DFT results

Q: What does DFT-r2SCAN give for Nb₂AlC MAX phase?
A: The r2SCAN resistivity of a square wire of width 8 nm at 300 K, including any spin-orbit correction is 20.6 μΩ·cm, the τ_Drude (300 K, r2SCAN, SOC-corrected where applicable) is 13.3 fs, the phonon-limited resistivity at 77 K from the Ziman formula (r2SCAN, including any spin-orbit correction) is 1.57 μΩ·cm, the unscreened plasma frequency (r2SCAN, spin-orbit corrected where applicable) is 4.76 eV, the temperature coefficient of the phonon-limited resistivity at 300 K (r2SCAN, with any spin-orbit correction) is 0.425 % per K and the ratio of the resistivity along the least conductive direction to that along the most conductive is 5.05.

Q: What does DFT-r2SCAN give for LaNi₂B₂ (space group I4/mmm) (spin-orbit: if heavy)?
A: The r2SCAN resistivity of a square wire of width 8 nm at 300 K, including any spin-orbit correction is 31.0 μΩ·cm.

Q: What does DFT-r2SCAN give for TiVP (space group Pnma)?
A: The r2SCAN resistivity of a square wire of width 8 nm at 300 K, including any spin-orbit correction is 56.3 μΩ·cm, the τ_Drude (300 K, r2SCAN, SOC-corrected where applicable) is 19.0 fs, the phonon-limited resistivity at 77 K from the Ziman formula (r2SCAN, including any spin-orbit correction) is 2.29 μΩ·cm, the unscreened plasma frequency (r2SCAN, spin-orbit corrected where applicable) is 2.75 eV, the temperature coefficient of the phonon-limited resistivity at 300 K (r2SCAN, with any spin-orbit correction) is 0.421 % per K and the r2SCAN electrical resistivity anisotropy ratio (max/min, including any SOC correction) is 1.35.

Q: What does DFT-r2SCAN give for Ti₄CN (space group P2₁/c)?
A: The r2SCAN resistivity of a square wire of width 8 nm at 300 K, including any spin-orbit correction is 44.9 μΩ·cm, the τ_Drude (300 K, r2SCAN, SOC-corrected where applicable) is 13.4 fs, the electron-phonon resistivity at 77 K in the Ziman approximation is 2.10 μΩ·cm, the unscreened plasma frequency (r2SCAN, spin-orbit corrected where applicable) is 3.50 eV, the temperature coefficient of the phonon-limited resistivity at 300 K (r2SCAN, with any spin-orbit correction) is 0.439 % per K and the r2SCAN electrical resistivity anisotropy ratio (max/min, including any SOC correction) is 1.35.

Task: estimate the DFT-r2SCAN result for Sc₂TiN₃ (space group Immm) (spin-orbit: if heavy).
Answer: r2SCAN resistivity of a square wire of width 8 nm at 300 K, including any spin-orbit correction 27.4 μΩ·cm

Q: What does DFT-r2SCAN give for rhombohedral molybdenum diboride?
A: The r2SCAN resistivity of a square wire of width 8 nm at 300 K, including any spin-orbit correction is 11.5 μΩ·cm, the τ_Drude (300 K, r2SCAN, SOC-corrected where applicable) is 12.6 fs, the phonon-limited resistivity at 77 K from the Ziman formula (r2SCAN, including any spin-orbit correction) is 0.66 μΩ·cm, the unscreened plasma frequency (r2SCAN, spin-orbit corrected where applicable) is 6.29 eV, the temperature coefficient of the phonon-limited resistivity at 300 K (r2SCAN, with any spin-orbit correction) is 0.459 % per K and the r2SCAN electrical resistivity anisotropy ratio (max/min, including any SOC correction) is 2.05.

Task: estimate the DFT-r2SCAN result for Ti₄N₅ (space group I4/m).
Answer: r2SCAN resistivity of a square wire of width 8 nm at 300 K, including any spin-orbit correction 79.4 μΩ·cm, τ_Drude (300 K, r2SCAN, SOC-corrected where applicable) 4.9 fs, phonon-limited resistivity at 77 K from the Ziman formula (r2SCAN, including any spin-orbit correction) 10.97 μΩ·cm, unscreened plasma frequency ω_p from the r²SCAN functional 3.56 eV, temperature coefficient of the phonon-limited resistivity at 300 K (r2SCAN, with any spin-orbit correction) 0.404 % per K and r2SCAN electrical resistivity anisotropy ratio (max/min, including any SOC correction) 1.40

Task: estimate the DFT-r2SCAN result for Ba₂CuS₃ (space group Immm).
Answer: r2SCAN resistivity of a square wire of width 8 nm at 300 K, including any spin-orbit correction 24.0 μΩ·cm, τ_Drude (300 K, r2SCAN, SOC-corrected where applicable) 15.5 fs, phonon-limited resistivity at 77 K from the Ziman formula (r2SCAN, including any spin-orbit correction) 9.44 μΩ·cm, unscreened plasma frequency (r2SCAN, spin-orbit corrected where applicable) 2.30 eV, relative temperature coefficient of the electron-phonon resistivity, d(ln ρ)/dT, at 300 K 0.361 % per K and r2SCAN electrical resistivity anisotropy ratio (max/min, including any SOC correction) 162.29

Task: estimate the DFT-r2SCAN result for Cu₃Si₂ (space group R-3m).
Answer: r2SCAN resistivity of a square wire of width 8 nm at 300 K, including any spin-orbit correction 17.3 μΩ·cm, τ_Drude (300 K, r2SCAN, SOC-corrected where applicable) 9.6 fs, phonon-limited resistivity at 77 K from the Ziman formula (r2SCAN, including any spin-orbit correction) 1.44 μΩ·cm, unscreened plasma frequency (r2SCAN, spin-orbit corrected where applicable) 7.05 eV, relative temperature coefficient of the electron-phonon resistivity, d(ln ρ)/dT, at 300 K 0.375 % per K and r2SCAN electrical resistivity anisotropy ratio (max/min, including any SOC correction) 1.88

Task: estimate the DFT-r2SCAN result for rammelsbergite (nickel diarsenide) (space group Pnnm).
Answer: r2SCAN resistivity of a square wire of width 8 nm at 300 K, including any spin-orbit correction 27.7 μΩ·cm, τ_Drude (300 K, r2SCAN, SOC-corrected where applicable) 18.0 fs, phonon-limited resistivity at 77 K from the Ziman formula (r2SCAN, including any spin-orbit correction) 2.12 μΩ·cm, unscreened plasma frequency (r2SCAN, spin-orbit corrected where applicable) 4.12 eV, temperature coefficient of the phonon-limited resistivity at 300 K (r2SCAN, with any spin-orbit correction) 0.375 % per K and r2SCAN electrical resistivity anisotropy ratio (max/min, including any SOC correction) 1.28

Task: estimate the DFT-r2SCAN result for Zr₂InC MAX phase.
Answer: r2SCAN resistivity of a square wire of width 8 nm at 300 K, including any spin-orbit correction 22.0 μΩ·cm, τ_Drude (300 K, r2SCAN, SOC-corrected where applicable) 21.3 fs, phonon-limited resistivity at 77 K from the Ziman formula (r2SCAN, including any spin-orbit correction) 2.12 μΩ·cm, unscreened plasma frequency (r2SCAN, spin-orbit corrected where applicable) 3.84 eV, temperature coefficient of the phonon-limited resistivity at 300 K (r2SCAN, with any spin-orbit correction) 0.392 % per K and ratio of the resistivity along the least conductive direction to that along the most conductive 5.57

Q: What does DFT-r2SCAN give for Ti2GaN (space group P63/mmc)?
A: The r2SCAN resistivity of a square wire of width 8 nm at 300 K, including any spin-orbit correction is 33.7 μΩ·cm, the electron momentum relaxation time at 300 K (Drude model) is 15.7 fs, the phonon-limited resistivity at 77 K from the Ziman formula (r2SCAN, including any spin-orbit correction) is 2.07 μΩ·cm, the unscreened plasma frequency ω_p from the r²SCAN functional is 3.77 eV, the temperature coefficient of the phonon-limited resistivity at 300 K (r2SCAN, with any spin-orbit correction) is 0.423 % per K and the r2SCAN electrical resistivity anisotropy ratio (max/min, including any SOC correction) is 1.14.

Q: What does DFT-r2SCAN give for BaCu (space group P6₃/mmc)?
A: The r2SCAN resistivity of a square wire of width 8 nm at 300 K, including any spin-orbit correction is 50.4 μΩ·cm, the τ_Drude (300 K, r2SCAN, SOC-corrected where applicable) is 21.2 fs, the phonon-limited resistivity at 77 K from the Ziman formula (r2SCAN, including any spin-orbit correction) is 6.84 μΩ·cm, the unscreened plasma frequency ω_p from the r²SCAN functional is 2.68 eV, the temperature coefficient of the phonon-limited resistivity at 300 K (r2SCAN, with any spin-orbit correction) is 0.343 % per K and the r2SCAN electrical resistivity anisotropy ratio (max/min, including any SOC correction) is 1.06.

Task: estimate the DFT-r2SCAN result for NbNi4P2 (space group P42/mnm).
Answer: r2SCAN resistivity of a square wire of width 8 nm at 300 K, including any spin-orbit correction 68.6 μΩ·cm, τ_Drude (300 K, r2SCAN, SOC-corrected where applicable) 12.2 fs, phonon-limited resistivity at 77 K from the Ziman formula (r2SCAN, including any spin-orbit correction) 7.14 μΩ·cm, unscreened plasma frequency (r2SCAN, spin-orbit corrected where applicable) 2.68 eV, temperature coefficient of the phonon-limited resistivity at 300 K (r2SCAN, with any spin-orbit correction) 0.380 % per K and r2SCAN electrical resistivity anisotropy ratio (max/min, including any SOC correction) 1.13

Q: What does DFT-r2SCAN give for gamma-molybdenum monocarbide (space group P-6m2)?
A: The r2SCAN resistivity of a square wire of width 8 nm at 300 K, including any spin-orbit correction is 22.5 μΩ·cm, the τ_Drude (300 K, r2SCAN, SOC-corrected where applicable) is 33.3 fs, the electron-phonon resistivity at 77 K in the Ziman approximation is 0.33 μΩ·cm, the unscreened plasma frequency (r2SCAN, spin-orbit corrected where applicable) is 4.17 eV, the temperature coefficient of the phonon-limited resistivity at 300 K (r2SCAN, with any spin-orbit correction) is 0.542 % per K and the r2SCAN electrical resistivity anisotropy ratio (max/min, including any SOC correction) is 1.30.

Q: What does DFT-r2SCAN give for ZrNb2C2 (space group Immm)?
A: The r2SCAN resistivity of a square wire of width 8 nm at 300 K, including any spin-orbit correction is 21.1 μΩ·cm, the τ_Drude (300 K, r2SCAN, SOC-corrected where applicable) is 16.5 fs, the electron-phonon resistivity at 77 K in the Ziman approximation is 1.69 μΩ·cm, the unscreened plasma frequency (r2SCAN, spin-orbit corrected where applicable) is 4.10 eV, the temperature coefficient of the phonon-limited resistivity at 300 K (r2SCAN, with any spin-orbit correction) is 0.443 % per K and the r2SCAN electrical resistivity anisotropy ratio (max/min, including any SOC correction) is 3.60.

Q: What does DFT-r2SCAN give for Nb₃GaC₂ (space group P6₃/mmc)?
A: The r2SCAN resistivity of a square wire of width 8 nm at 300 K, including any spin-orbit correction is 82.6 μΩ·cm, the electron momentum relaxation time at 300 K (Drude model) is 11.7 fs, the phonon-limited resistivity at 77 K from the Ziman formula (r2SCAN, including any spin-orbit correction) is 6.23 μΩ·cm, the unscreened plasma frequency ω_p from the r²SCAN functional is 2.55 eV, the temperature coefficient of the phonon-limited resistivity at 300 K (r2SCAN, with any spin-orbit correction) is 0.450 % per K and the r2SCAN electrical resistivity anisotropy ratio (max/min, including any SOC correction) is 1.73.

Q: What does DFT-r2SCAN give for LiPd (space group P-6m2)?
A: The r2SCAN resistivity of a square wire of width 8 nm at 300 K, including any spin-orbit correction is 7.7 μΩ·cm, the τ_Drude (300 K, r2SCAN, SOC-corrected where applicable) is 41.7 fs, the phonon-limited resistivity at 77 K from the Ziman formula (r2SCAN, including any spin-orbit correction) is 0.46 μΩ·cm, the unscreened plasma frequency (r2SCAN, spin-orbit corrected where applicable) is 6.26 eV, the temperature coefficient of the phonon-limited resistivity at 300 K (r2SCAN, with any spin-orbit correction) is 0.371 % per K and the ratio of the resistivity along the least conductive direction to that along the most conductive is 4.28.

Task: estimate the DFT-r2SCAN result for Ti5Rh6Cu (space group Immm).
Answer: r2SCAN resistivity of a square wire of width 8 nm at 300 K, including any spin-orbit correction 50.0 μΩ·cm, τ_Drude (300 K, r2SCAN, SOC-corrected where applicable) 4.5 fs, phonon-limited resistivity at 77 K from the Ziman formula (r2SCAN, including any spin-orbit correction) 18.84 μΩ·cm, unscreened plasma frequency (r2SCAN, spin-orbit corrected where applicable) 3.42 eV, relative temperature coefficient of the electron-phonon resistivity, d(ln ρ)/dT, at 300 K 0.348 % per K and r2SCAN electrical resistivity anisotropy ratio (max/min, including any SOC correction) 4.55

Task: estimate the DFT-r2SCAN result for 211 MAX phase vanadium aluminium carbide (spin-orbit: if heavy).
Answer: r2SCAN resistivity of a square wire of width 8 nm at 300 K, including any spin-orbit correction 22.0 μΩ·cm

Task: estimate the DFT-r2SCAN result for V3SiC (space group Cmcm).
Answer: r2SCAN resistivity of a square wire of width 8 nm at 300 K, including any spin-orbit correction 33.7 μΩ·cm, τ_Drude (300 K, r2SCAN, SOC-corrected where applicable) 10.2 fs, phonon-limited resistivity at 77 K from the Ziman formula (r2SCAN, including any spin-orbit correction) 4.05 μΩ·cm, unscreened plasma frequency (r2SCAN, spin-orbit corrected where applicable) 3.12 eV, temperature coefficient of the phonon-limited resistivity at 300 K (r2SCAN, with any spin-orbit correction) 0.422 % per K and ratio of the resistivity along the least conductive direction to that along the most conductive 2.90

Task: estimate the DFT-r2SCAN result for Y5Ge3 (space group P63/mcm).
Answer: r2SCAN resistivity of a square wire of width 8 nm at 300 K, including any spin-orbit correction 146.4 μΩ·cm, electron momentum relaxation time at 300 K (Drude model) 14.6 fs, phonon-limited resistivity at 77 K from the Ziman formula (r2SCAN, including any spin-orbit correction) 21.91 μΩ·cm, unscreened plasma frequency ω_p from the r²SCAN functional 1.65 eV, temperature coefficient of the phonon-limited resistivity at 300 K (r2SCAN, with any spin-orbit correction) 0.354 % per K and r2SCAN electrical resistivity anisotropy ratio (max/min, including any SOC correction) 1.05

Task: estimate the DFT-r2SCAN result for TiMoS₃ (space group P2₁/m).
Answer: r2SCAN resistivity of a square wire of width 8 nm at 300 K, including any spin-orbit correction 119.7 μΩ·cm, electron momentum relaxation time at 300 K (Drude model) 7.5 fs, phonon-limited resistivity at 77 K from the Ziman formula (r2SCAN, including any spin-orbit correction) 15.82 μΩ·cm, unscreened plasma frequency ω_p from the r²SCAN functional 2.49 eV, temperature coefficient of the phonon-limited resistivity at 300 K (r2SCAN, with any spin-orbit correction) 0.371 % per K and r2SCAN electrical resistivity anisotropy ratio (max/min, including any SOC correction) 1.84

Task: estimate the DFT-r2SCAN result for cubic Laves phase yttrium dialuminide.
Answer: r2SCAN resistivity of a square wire of width 8 nm at 300 K, including any spin-orbit correction 51.9 μΩ·cm, τ_Drude (300 K, r2SCAN, SOC-corrected where applicable) 12.5 fs, electron-phonon resistivity at 77 K in the Ziman approximation 3.21 μΩ·cm, unscreened plasma frequency (r2SCAN, spin-orbit corrected where applicable) 3.72 eV, temperature coefficient of the phonon-limited resistivity at 300 K (r2SCAN, with any spin-orbit correction) 0.385 % per K and r2SCAN electrical resistivity anisotropy ratio (max/min, including any SOC correction) 1.00

Q: What does DFT-r2SCAN give for Ba₃Cu₄As₄ (space group C2/m)?
A: The r2SCAN resistivity of a square wire of width 8 nm at 300 K, including any spin-orbit correction is 33.8 μΩ·cm, the τ_Drude (300 K, r2SCAN, SOC-corrected where applicable) is 28.6 fs, the phonon-limited resistivity at 77 K from the Ziman formula (r2SCAN, including any spin-orbit correction) is 9.32 μΩ·cm, the unscreened plasma frequency (r2SCAN, spin-orbit corrected where applicable) is 1.87 eV, the temperature coefficient of the phonon-limited resistivity at 300 K (r2SCAN, with any spin-orbit correction) is 0.350 % per K and the r2SCAN electrical resistivity anisotropy ratio (max/min, including any SOC correction) is 17.73.

Q: What does DFT-r2SCAN give for ScTiN₂ (space group R-3m)?
A: The r2SCAN resistivity of a square wire of width 8 nm at 300 K, including any spin-orbit correction is 28.5 μΩ·cm, the τ_Drude (300 K, r2SCAN, SOC-corrected where applicable) is 9.9 fs, the phonon-limited resistivity at 77 K from the Ziman formula (r2SCAN, including any spin-orbit correction) is 0.72 μΩ·cm, the unscreened plasma frequency (r2SCAN, spin-orbit corrected where applicable) is 5.74 eV, the temperature coefficient of the phonon-limited resistivity at 300 K (r2SCAN, with any spin-orbit correction) is 0.490 % per K and the r2SCAN electrical resistivity anisotropy ratio (max/min, including any SOC correction) is 1.06.

Task: estimate the DFT-r2SCAN result for CaPdZn (space group Pnma).
Answer: r2SCAN resistivity of a square wire of width 8 nm at 300 K, including any spin-orbit correction 17.7 μΩ·cm, τ_Drude (300 K, r2SCAN, SOC-corrected where applicable) 18.3 fs, phonon-limited resistivity at 77 K from the Ziman formula (r2SCAN, including any spin-orbit correction) 2.10 μΩ·cm, unscreened plasma frequency ω_p from the r²SCAN functional 4.91 eV, temperature coefficient of the phonon-limited resistivity at 300 K (r2SCAN, with any spin-orbit correction) 0.350 % per K and r2SCAN electrical resistivity anisotropy ratio (max/min, including any SOC correction) 1.70

Q: What does DFT-r2SCAN give for Ti₃NbC₄ (space group Cmmm)?
A: The r2SCAN resistivity of a square wire of width 8 nm at 300 K, including any spin-orbit correction is 22.3 μΩ·cm, the electron momentum relaxation time at 300 K (Drude model) is 11.71 fs, the phonon-limited resistivity at 77 K from the Ziman formula (r2SCAN, including any spin-orbit correction) is 0.88 μΩ·cm, the unscreened plasma frequency ω_p from the r²SCAN functional is 5.18 eV, the temperature coefficient of the phonon-limited resistivity at 300 K (r2SCAN, with any spin-orbit correction) is 0.503 % per K and the r2SCAN electrical resistivity anisotropy ratio (max/min, including any SOC correction) is 1.04.

Task: estimate the DFT-r2SCAN result for TiRhZn (space group P-3m1).
Answer: r2SCAN resistivity of a square wire of width 8 nm at 300 K, including any spin-orbit correction 59.5 μΩ·cm, τ_Drude (300 K, r2SCAN, SOC-corrected where applicable) 10.8 fs, phonon-limited resistivity at 77 K from the Ziman formula (r2SCAN, including any spin-orbit correction) 7.55 μΩ·cm, unscreened plasma frequency (r2SCAN, spin-orbit corrected where applicable) 3.24 eV, relative temperature coefficient of the electron-phonon resistivity, d(ln ρ)/dT, at 300 K 0.357 % per K and r2SCAN electrical resistivity anisotropy ratio (max/min, including any SOC correction) 1.42

Task: estimate the DFT-r2SCAN result for CrB-type scandium monosilicide.
Answer: r2SCAN resistivity of a square wire of width 8 nm at 300 K, including any spin-orbit correction 13.5 μΩ·cm, τ_Drude (300 K, r2SCAN, SOC-corrected where applicable) 17.2 fs, phonon-limited resistivity at 77 K from the Ziman formula (r2SCAN, including any spin-orbit correction) 1.43 μΩ·cm, unscreened plasma frequency (r2SCAN, spin-orbit corrected where applicable) 4.01 eV, relative temperature coefficient of the electron-phonon resistivity, d(ln ρ)/dT, at 300 K 0.411 % per K and r2SCAN electrical resistivity anisotropy ratio (max/min, including any SOC correction) 5.42

Q: What does DFT-r2SCAN give for InTi₃N₂ (space group P6₃/mmc)?
A: The r2SCAN resistivity of a square wire of width 8 nm at 300 K, including any spin-orbit correction is 95.7 μΩ·cm, the electron momentum relaxation time at 300 K (Drude model) is 8.0 fs, the phonon-limited resistivity at 77 K from the Ziman formula (r2SCAN, including any spin-orbit correction) is 5.57 μΩ·cm, the unscreened plasma frequency ω_p from the r²SCAN functional is 2.82 eV, the temperature coefficient of the phonon-limited resistivity at 300 K (r2SCAN, with any spin-orbit correction) is 0.449 % per K and the r2SCAN electrical resistivity anisotropy ratio (max/min, including any SOC correction) is 1.04.

Q: What does DFT-r2SCAN give for ZrNb₅C₆ (space group C2/m)?
A: The r2SCAN resistivity of a square wire of width 8 nm at 300 K, including any spin-orbit correction is 39.6 μΩ·cm, the τ_Drude (300 K, r2SCAN, SOC-corrected where applicable) is 4.7 fs, the phonon-limited resistivity at 77 K from the Ziman formula (r2SCAN, including any spin-orbit correction) is 3.38 μΩ·cm, the unscreened plasma frequency (r2SCAN, spin-orbit corrected where applicable) is 6.04 eV, the temperature coefficient of the phonon-limited resistivity at 300 K (r2SCAN, with any spin-orbit correction) is 0.415 % per K and the r2SCAN electrical resistivity anisotropy ratio (max/min, including any SOC correction) is 1.17.